[r²SCAN+D4] Hf2Te3 in P3m1: density = 8.96 g/cm³, energy above competing phases = 100 meV/atom, states at Fermi level = 0.69 per eV per atom
[the study of a defect (r²SCAN, against HSE06's band edges)] rhombohedral CuSiAsS in #160, interstitial H: defect's formation energy in mid-gap, under the growth that favours it = 1.80 eV
[DFT-r2SCAN] tetragonal La7Pt20B8 in #139, interstitial C: binding energy of one added C atom = 0.88 eV, volume that one added C atom takes up = 5.9 Å³, change of the cell's net moment with one C atom added = 0.00 μB
[DFT-HSE06] monoclinic La2Ti3O9 in #12: theoretical band gap = 3.58 eV
[HSE06 without dispersion (on r²SCAN+rVV10's structures)] MgSnO2(OH)2 in C2/m, scheme: MBD-FI, parts: layers: exfoliation energy in HSE06 without a dispersion term = 45.1 meV/Å²
[DFT-r2SCAN] hexagonal La17ScZn18Si18 in #187: theoretical band gap = 0.00 eV
[DFT-r2SCAN] monoclinic MgZnWO5 in #12: shear modulus = 29 GPa, Young's modulus = 74 GPa
[r²SCAN+rVV10] tetragonal RbHfON(0 0 1) slab in #129: ionization energy = 2.43 eV
[DFT-r2SCAN] fergusonite LaNbO4 in C2/c, (010) surface, against: InP: semilocal ionisation energy = 7.15 eV, semilocal electron affinity = 2.86 eV
[DFT-r2SCAN] Ta4TlTe2 in I4/mmm: volume = 24.6 Å³/atom
[r²SCAN+rVV10] monoclinic Ag2HgSnTe2Se2 in #5: bulk modulus = 36 GPa
[DFT-r2SCAN] tetragonal Ca12H4Si3O16 in #81: theoretical band gap = 4.66 eV